Task: estimate the hybrid DFT (HSE06) result for NaTaO₃ (R-3c, no. 167) (wavelength: 193).
Answer: index of refraction at λ = 193 nm (HSE06) 2.34 and double refraction at 193 nm calculated from HSE06 hybrid-functional bands 0.073

Task: estimate the hybrid DFT (HSE06) result for MnPdO₄ (P2₁2₁2, no. 18) (wavelength: 193).
Answer: index of refraction at λ = 193 nm (HSE06) 1.79 and double refraction at 193 nm calculated from HSE06 hybrid-functional bands 0.119

Task: estimate the hybrid DFT (HSE06) result for Ti₂IrCuGe₂ (I-42d, no. 122) (wavelength: 193).
Answer: index of refraction at λ = 193 nm (HSE06) 1.95 and double refraction at 193 nm calculated from HSE06 hybrid-functional bands 0.075

Task: estimate the hybrid DFT (HSE06) result for ZnS2 (Pa-3) (wavelength: 193).
Answer: index of refraction at λ = 193 nm (HSE06) 3.06 and double refraction at 193 nm calculated from HSE06 hybrid-functional bands 0.000